DFT results

formula, symmetry, case, method, net μ_spin per cell [μB], highest spin moment of any atom [μB]
geikielite (MgTiO3), R-3, "Pd substituting for Mg, 1 in 8", LDA+U, 1.999, 1.155